Simulation summary

r²SCAN predicts that a freestanding 0.81-nm-thick (110)-oriented thin film of NiAl (space group Pm-3m) (4 atomic layers, 300 K, current along [1-10]) (remark: not checked against measurements) has a conductance per unit width in the ballistic limit (Fermi energy shifted by -0.2 eV) of 8.92 G₀/nm, a conductance per unit width in the ballistic limit (Fermi energy shifted by -0.1 eV) of 9.85 G₀/nm, a conductance per unit width in the ballistic limit (Fermi energy shifted by +0.1 eV) of 11.6 G₀/nm and a conductance per unit width in the ballistic limit (Fermi energy shifted by +0.2 eV) of 11.8 G₀/nm.
r²SCAN predicts that a freestanding 1.9-nm-thick (110)-oriented thin film of RuAl (space group Pm-3m) (9 atomic layers, with 7.9 O atoms/nm² adsorbed in an ordered layer on the top face, 300 K, current along [1-10]) (remark: not checked against measurements; magnetic here, unlike the bulk, perhaps spuriously; functionals differ widely on its moments) has a ballistic-limit G/W of 19.4 G₀/nm, a ballistic conductance normalised to cross-sectional area of 0.794 ×10¹⁵ S/m², a per-area ballistic conductance ratio (G/A)/(G/A)_bulk of 0.583, a CRTA conductivity divided by the bulk value at identical τ of 0.441, a majority-spin ballistic conductance fraction G_maj/(G_maj + G_min) of 47 % and a G_bal/G_bal,clean along the same crystal direction of 0.856.
RPBE on rescaled r2SCAN geometries gives a free-standing 1.86 nm thick (100) film of Au (space group Fm-3m) (9 atomic layers, 300 K, current along [001]) (remark: not checked against measurements) a conductance per unit width in the ballistic limit (Fermi energy shifted by -0.2 eV) of 19.3 G₀/nm, a conductance per unit width in the ballistic limit (Fermi energy shifted by -0.1 eV) of 19.3 G₀/nm, a conductance per unit width in the ballistic limit (Fermi energy shifted by +0.1 eV) of 19.4 G₀/nm and a conductance per unit width in the ballistic limit (Fermi energy shifted by +0.2 eV) of 19.9 G₀/nm.
r2SCAN on rescaled PBEsol geometries gives a free-standing 2.4 nm thick (110) film of CoAl (space group Pm-3m) (12 atomic layers, 300 K, current along [1-10]) (remark: not checked against measurements) a conductance per unit width in the ballistic limit (Fermi energy shifted by -0.2 eV) of 12.1 G₀/nm, a conductance per unit width in the ballistic limit (Fermi energy shifted by -0.1 eV) of 11.5 G₀/nm, a conductance per unit width in the ballistic limit (Fermi energy shifted by +0.1 eV) of 10.9 G₀/nm and a conductance per unit width in the ballistic limit (Fermi energy shifted by +0.2 eV) of 13.8 G₀/nm.
r²SCAN predicts that a freestanding 1.78-nm-thick (110)-oriented thin film of Mo (space group Im-3m) (8 atomic layers, 300 K, current along [001]) (remark: not checked against measurements) has a conductance per unit width in the ballistic limit (Fermi energy shifted by -0.2 eV) of 30.7 G₀/nm, a conductance per unit width in the ballistic limit (Fermi energy shifted by -0.1 eV) of 30.4 G₀/nm, a conductance per unit width in the ballistic limit (Fermi energy shifted by +0.1 eV) of 31.1 G₀/nm and a conductance per unit width in the ballistic limit (Fermi energy shifted by +0.2 eV) of 32.2 G₀/nm.
RPBE on rescaled r2SCAN geometries gives a freestanding 1.11-nm-thick (111)-oriented thin film of Ir (space group Fm-3m) (5 atomic layers, with 7.8 H atoms/nm² adsorbed in an ordered layer on the top face, 300 K, current along [1-21]) (remark: not checked against measurements) a conductance per unit width in the ballistic limit (Fermi energy shifted by -0.2 eV) of 21.9 G₀/nm, a conductance per unit width in the ballistic limit (Fermi energy shifted by -0.1 eV) of 22.5 G₀/nm, a conductance per unit width in the ballistic limit (Fermi energy shifted by +0.1 eV) of 20.0 G₀/nm and a conductance per unit width in the ballistic limit (Fermi energy shifted by +0.2 eV) of 20.7 G₀/nm.
r²SCAN gives a freestanding 0.64-nm-thick (110)-oriented thin film of IrAl (space group Pm-3m) (3 atomic layers, with 7.9 Cl atoms/nm² adsorbed in an ordered layer on the top face, 300 K, current along [1-10]) (remark: not checked against measurements; the adsorbed atoms are so close that they probably repel and overlap) a ballistic-limit G/W of 3.59 G₀/nm, a ballistic conductance normalised to cross-sectional area of 0.438 ×10¹⁵ S/m², a per-area ballistic conductance ratio (G/A)/(G/A)_bulk of 1.43, a CRTA conductivity divided by the bulk value at identical τ of 0.657 and a G_bal/G_bal,clean along the same crystal direction of 0.517.
PBEsol on rescaled r2SCAN geometries predicts that a freestanding 1.04-nm-thick (100)-oriented thin film of RhAl (space group Pm-3m) (7 atomic layers, both faces Al-terminated, 300 K, current along [010]) (remark: not checked against measurements; the relaxation wasn't fully converged; functionals differ widely on its moments) has a conductance per unit width in the ballistic limit (Fermi energy shifted by -0.2 eV) of 7.26 G₀/nm, a conductance per unit width in the ballistic limit (Fermi energy shifted by -0.1 eV) of 9.21 G₀/nm, a conductance per unit width in the ballistic limit (Fermi energy shifted by +0.1 eV) of 13.5 G₀/nm and a conductance per unit width in the ballistic limit (Fermi energy shifted by +0.2 eV) of 14.3 G₀/nm.
PBEsol on rescaled r2SCAN geometries predicts that a free-standing 3.98 nm thick (0001) film of MoP (space group P-6m2) (25 atomic layers, both faces Mo-terminated, 300 K, current along [1-100]) (remark: not checked against measurements) has a conductance per unit width in the ballistic limit (Fermi energy shifted by -0.2 eV) of 30.8 G₀/nm, a conductance per unit width in the ballistic limit (Fermi energy shifted by -0.1 eV) of 31.7 G₀/nm, a conductance per unit width in the ballistic limit (Fermi energy shifted by +0.1 eV) of 29.7 G₀/nm and a conductance per unit width in the ballistic limit (Fermi energy shifted by +0.2 eV) of 28.7 G₀/nm.
r²SCAN predicts that a free-standing 0.66 nm thick (111) film of Rh (space group Fm-3m) (3 atomic layers, with 8 N atoms/nm² adsorbed in an ordered layer on the top face, 300 K, current along [10-1]) (remark: not checked against measurements; magnetic here, unlike the bulk, perhaps spuriously; functionals differ widely on its moments; the adsorbed layer is unstable against desorbing as molecules) has a conductance per unit width in the ballistic limit (Fermi energy shifted by -0.2 eV) of 12.3 G₀/nm, a conductance per unit width in the ballistic limit (Fermi energy shifted by -0.1 eV) of 11.9 G₀/nm, a conductance per unit width in the ballistic limit (Fermi energy shifted by +0.1 eV) of 10.8 G₀/nm and a conductance per unit width in the ballistic limit (Fermi energy shifted by +0.2 eV) of 11.1 G₀/nm.
PBEsol on rescaled r2SCAN geometries gives a free-standing 0.78 nm thick (001) film of MoSi2 (space group I4/mmm) (6 atomic layers, both faces Si-terminated and cut 1.29 Å above the next Mo layer, with 9.7 Cl atoms/nm² adsorbed in an ordered layer on the top face, 300 K, current along [010]) (remark: not checked against measurements; the adsorbed atoms are so close that they probably repel and overlap) a ballistic-limit G/W of 6.43 G₀/nm, a ballistic conductance normalised to cross-sectional area of 0.639 ×10¹⁵ S/m², a per-area ballistic conductance ratio (G/A)/(G/A)_bulk of 5.43 and a CRTA conductivity divided by the bulk value at identical τ of 3.17.
RPBE on rescaled PBEsol geometries gives a free-standing 2.94 nm thick (100) film of Pt (space group Fm-3m) (15 atomic layers, 300 K, current along [001]) (remark: not checked against measurements) a conductance per unit width in the ballistic limit (Fermi energy shifted by -0.2 eV) of 68.5 G₀/nm, a conductance per unit width in the ballistic limit (Fermi energy shifted by -0.1 eV) of 68.0 G₀/nm, a conductance per unit width in the ballistic limit (Fermi energy shifted by +0.1 eV) of 53.0 G₀/nm and a conductance per unit width in the ballistic limit (Fermi energy shifted by +0.2 eV) of 45.0 G₀/nm.
RPBE on rescaled r2SCAN geometries predicts that a free-standing 1.18 nm thick (111) film of Al3Sc (space group Pm-3m) (5 atomic layers, with 3.5 H atoms/nm² adsorbed in an ordered layer on the top face, 300 K, current along [1-21]) (remark: not checked against measurements) has a conductance per unit width in the ballistic limit (Fermi energy shifted by -0.2 eV) of 5.58 G₀/nm, a conductance per unit width in the ballistic limit (Fermi energy shifted by -0.1 eV) of 4.86 G₀/nm, a conductance per unit width in the ballistic limit (Fermi energy shifted by +0.1 eV) of 5.57 G₀/nm and a conductance per unit width in the ballistic limit (Fermi energy shifted by +0.2 eV) of 5.65 G₀/nm.
r²SCAN predicts that a freestanding 1.84-nm-thick (111)-oriented thin film of CoSi2 (space group Fm-3m) (18 atomic layers, both faces Si-terminated and cut 0.77 Å above the next Co layer, with 8.2 N atoms/nm² adsorbed in an ordered layer on the top face, 300 K, current along [10-1]) (remark: not checked against measurements; the adsorbed layer is unstable against desorbing as molecules) has a ballistic-limit G/W of 15.5 G₀/nm, a ballistic conductance normalised to cross-sectional area of 0.653 ×10¹⁵ S/m², a per-area ballistic conductance ratio (G/A)/(G/A)_bulk of 0.818, a CRTA conductivity divided by the bulk value at identical τ of 0.618 and a G_bal/G_bal,clean along the same crystal direction of 0.799.
PBEsol on rescaled r2SCAN geometries predicts that a freestanding 1.77-nm-thick (001)-oriented thin film of NbAs (space group I4_1md) (12 atomic layers, unlike faces with the top one Nb-terminated, with 8.3 F atoms/nm² adsorbed in an ordered layer on the top face, 300 K, current along the more conductive in-plane <100> axis) (remark: not checked against measurements) has a conductance per unit width in the ballistic limit (Fermi energy shifted by -0.2 eV) of 10.9 G₀/nm, a conductance per unit width in the ballistic limit (Fermi energy shifted by -0.1 eV) of 10.0 G₀/nm, a conductance per unit width in the ballistic limit (Fermi energy shifted by +0.1 eV) of 5.71 G₀/nm and a conductance per unit width in the ballistic limit (Fermi energy shifted by +0.2 eV) of 4.42 G₀/nm.
PBEsol + non-self-consistent spin-orbit coupling on rescaled r2SCAN geometries predicts that a free-standing 3.01 nm thick (100) film of W (space group Im-3m) (19 atomic layers, 300 K, current along [011]) (remark: not checked against measurements) has a ballistic-limit G/W of 22.6 G₀/nm, a ballistic conductance normalised to cross-sectional area of 0.585 ×10¹⁵ S/m², a per-area ballistic conductance ratio (G/A)/(G/A)_bulk of 0.710 and a CRTA conductivity divided by the bulk value at identical τ of 0.376.